DFT results

compound	space group	case	theory	remark	result
CsZn4As3	P4/mmm	-	HSE06 hybrid DFT	-	calculated widest gap near the Fermi level 0.610 eV; calculated gap between filled and empty levels 0.610 eV
IrSn2	Fm-3m	Ni_Sn, 1-in-16 replacement	HSEsol	-	density of states within about 0.4 eV of the Fermi level 0.412 states/eV per atom
Y3Si	-	(010) slab, ≈14 Å thick, Y → Lu substitution at the outermost Y sites	r2SCAN meta-GGA	-	work function 3.20 eV
TaWV2S8	Pmm2	Fe_V (site 1 of 2), 1-in-4 replacement	r2SCAN+rVV10	doubtful	density of states within about 0.4 eV of the Fermi level 0.233 states/eV per atom; spin polarisation near the Fermi level -1.75 %; net spin moment of the cell 2.244 μB; largest spin moment on one atom 1.166 μB